Computed values

Task: estimate the G0W0@ωB97X-D3(BJ)//ωB97X-D3(BJ) result for gaseous Ni(CO)2(PH3) (name: dicarbonyl(phosphine)nickel) (remark: not checked against measurements).
Answer: vertical ionization energy from occupied level 1 (counted from the HOMO, degenerate levels as one) 7.7 eV, vertical ionization energy from occupied level 2 (counted from the HOMO, degenerate levels as one) 7.7 eV, vertical ionization energy from occupied level 3 (counted from the HOMO, degenerate levels as one) 7.8 eV, vertical ionization energy from occupied level 4 (counted from the HOMO, degenerate levels as one) 7.9 eV, vertical ionization energy from occupied level 5 (counted from the HOMO, degenerate levels as one) 8.1 eV and vertical ionization energy from occupied level 6 (counted from the HOMO, degenerate levels as one) 11.9 eV

Task: estimate the G0W0@ωB97X-D3(BJ)//ωB97X-D3(BJ) result for gaseous GaMe2(tBu) (name: (tert-butyl)dimethylgallium).
Answer: vertical ionization energy from occupied level 1 (counted from the HOMO, degenerate levels as one) 8.7 eV

Q: What does G0W0@ωB97X-D3(BJ)//ωB97X-D3(BJ) give for gaseous Zn(EtCp)2 (name: bis(ethylcyclopentadienyl)zinc)?
A: The vertical ionization energy from occupied level 1 (counted from the HOMO, degenerate levels as one) is 7.5 eV.

Task: estimate the G0W0@ωB97X-D3(BJ)//ωB97X-D3(BJ) result for gaseous InHCl (name: chlorohydridoindium) (remark: not checked against measurements).
Answer: vertical ionization energy from occupied level 1 (counted from the HOMO, degenerate levels as one) 8.5 eV, vertical ionization energy from occupied level 2 (counted from the HOMO, degenerate levels as one) 11.1 eV, vertical ionization energy from occupied level 3 (counted from the HOMO, degenerate levels as one) 11.3 eV, vertical ionization energy from occupied level 4 (counted from the HOMO, degenerate levels as one) 12.1 eV, vertical ionization energy from occupied level 5 (counted from the HOMO, degenerate levels as one) 13.9 eV and vertical ionization energy from occupied level 6 (counted from the HOMO, degenerate levels as one) 14.6 eV

Q: What does G0W0@ωB97X-D3(BJ)//ωB97X-D3(BJ) give for gaseous BH2(PH3) (name: dihydrido(phosphine)boron) (remark: not checked against measurements)?
A: The vertical ionization energy from occupied level 1 (counted from the HOMO, degenerate levels as one) is 7.0 eV, the vertical ionization energy from occupied level 2 (counted from the HOMO, degenerate levels as one) is 12.1 eV, the vertical ionization energy from occupied level 3 (counted from the HOMO, degenerate levels as one) is 12.4 eV, the vertical ionization energy from occupied level 4 (counted from the HOMO, degenerate levels as one) is 14.6 eV, the vertical ionization energy from occupied level 5 (counted from the HOMO, degenerate levels as one) is 15.1 eV and the vertical ionization energy from occupied level 6 (counted from the HOMO, degenerate levels as one) is 15.4 eV.

Q: What does G0W0@ωB97X-D3(BJ)//ωB97X-D3(BJ) give for gaseous MoBr2(CO)2 (name: dibromodicarbonylmolybdenum) (remark: not checked against measurements)?
A: The vertical ionization energy from occupied level 1 (counted from the HOMO, degenerate levels as one) is 8.6 eV, the vertical ionization energy from occupied level 2 (counted from the HOMO, degenerate levels as one) is 9.1 eV, the vertical ionization energy from occupied level 3 (counted from the HOMO, degenerate levels as one) is 9.7 eV, the vertical ionization energy from occupied level 4 (counted from the HOMO, degenerate levels as one) is 10.8 eV, the vertical ionization energy from occupied level 5 (counted from the HOMO, degenerate levels as one) is 11.1 eV and the vertical ionization energy from occupied level 6 (counted from the HOMO, degenerate levels as one) is 11.3 eV.

Q: What does G0W0@ωB97X-D3(BJ)//ωB97X-D3(BJ) give for gaseous RhCp(CO) (name: carbonyl(cyclopentadienyl)rhodium) (remark: not checked against measurements; a ground state's spin is unsure)?
A: The vertical ionization energy from occupied level 1 (counted from the HOMO, degenerate levels as one) is 6.9 eV, the vertical ionization energy from occupied level 2 (counted from the HOMO, degenerate levels as one) is 7.9 eV, the vertical ionization energy from occupied level 3 (counted from the HOMO, degenerate levels as one) is 8.6 eV, the vertical ionization energy from occupied level 4 (counted from the HOMO, degenerate levels as one) is 9.4 eV, the vertical ionization energy from occupied level 5 (counted from the HOMO, degenerate levels as one) is 10.1 eV and the vertical ionization energy from occupied level 6 (counted from the HOMO, degenerate levels as one) is 13.4 eV.

Task: estimate the G0W0@ωB97X-D3(BJ)//ωB97X-D3(BJ) result for gaseous Mo(NH3) (name: amminemolybdenum) (remark: not checked against measurements; a ground state's spin is unsure).
Answer: vertical ionization energy from occupied level 1 (counted from the HOMO, degenerate levels as one) 5.5 eV, vertical ionization energy from occupied level 2 (counted from the HOMO, degenerate levels as one) 7.0 eV, vertical ionization energy from occupied level 3 (counted from the HOMO, degenerate levels as one) 7.2 eV, vertical ionization energy from occupied level 4 (counted from the HOMO, degenerate levels as one) 7.4 eV, vertical ionization energy from occupied level 5 (counted from the HOMO, degenerate levels as one) 12.5 eV and vertical ionization energy from occupied level 6 (counted from the HOMO, degenerate levels as one) 12.9 eV